Compound; Symmetry; Method; Remark; Result
Ni6IrZn; P4/mmm, No. 123; r²SCAN; -; atomic volume 11 Å³ per atom
Cs3MgH5; I4/mcm, No. 140; r²SCAN; -; "E_hull 0.0 meV/atom; E_coh 2.03 eV atom⁻¹; calculated density 3.21 g/cm³"
K4GeO4; P21/c, No. 14; HSE; -; "computed lowest direct bandgap 4.56 eV; computed band gap including spin-orbit coupling 4.53 eV"
ScHf; Pmmn, No. 59; r²SCAN; metallic, and in good metals electrons carry most of the heat; "B/G 1.80; longitudinal sound velocity 4.19 km s⁻¹; transverse sound velocity 2.37 km s⁻¹; average sound speed v_avg 2.63 km s⁻¹; Debye temperature 275 K; glass limit of κ_lat 0.61 W/(m K)"
FeNpBr6; P-31m, No. 162; r²SCAN+U+rVV10; -; "average Bader volume per Fe atom 11.5 Å^3; average Bader volume per Np atom 19.4 Å^3; average Bader volume per Br atom 36.8 Å^3"
MgCdS2; I-42d, No. 122; r²SCAN; -; "B/G 3.16; longitudinal sound velocity 4.95 km s⁻¹; transverse sound velocity 2.34 km s⁻¹; average sound speed v_avg 2.63 km s⁻¹; Debye temperature 272 K; glass limit of κ_lat 0.64 W/(m K)"
V5Se2S2; C2/m, No. 12; r²SCAN; -; "vanadium 3d occupation number per atom 3.9; V 3d-band center vs. EF (occupied states) -2.11 eV; selenium 4p occupation number per atom 4.6; Se 4p-band center vs. EF (occupied states) -4.69 eV; sulfur 3p occupation number per atom 4.7; S 3p-band center vs. EF (occupied states) -5.28 eV"
Cm(IO3)3; P21/c; r²SCAN shifted to the HSE06 gap; -; "static refractive index n(0) 1.96; optical dielectric constant 3.85; index of refraction at 589 nm 2.00; optical anisotropy Δn in the long-wavelength limit 0.093; double refraction for 589 nm light 0.101; νd 32"
MnCo2CuN; P4/mmm, No. 123; r²SCAN; -; "Vzz at the Mn nucleus -6.54 ×10²¹ V/m²; asymmetry parameter of the electric field gradient at Mn 0.00; absolute value of eQV_zz/h at the manganese nucleus 52.2 MHz; frequency of the uppermost Mn NQR line 15.7 MHz; Vzz at the Co nucleus -5.03 ×10²¹ V/m²; asymmetry parameter of the electric field gradient at Co 0.69"
BaMg2Sn2O7; I4/mmm, No. 139; r²SCAN; -; mh* (ab plane) 1.0 m0
Mg3Ir; Pnma, No. 62; r²SCAN; -; nearest-neighbour Mg–Ir distance 2.68 Å
K2BaNpO5; Immm, No. 71; r²SCAN+U; -; magnetization M 0.0 Bohr magnetons per atom
Sc6IrCu5; Cmmm, No. 65; r²SCAN; -; "imaginary dielectric function ε2 (interband only) at 3 eV 8.1; imaginary dielectric function ε2 (interband only) at 5 eV 10"
RbTlI2; P4/mmm, No. 123; r²SCAN+rVV10; -; "nearest-neighbour Rb–I distance 3.69 Å; nearest-neighbour Tl–I distance 3.69 Å"
BaTa2V2O11; R-3m, No. 166; r²SCAN shifted to the HSE06 gap; -; "RI at 589 nm (polarization ⊥ c) 2.06; c-axis refractive index at 589 nm 2.07"
Sr2Ir2In3; C2/m; r²SCAN; -; bulk resistivity times mean free path along the axis where the product is largest 48.6 ×10⁻¹⁶ Ω m²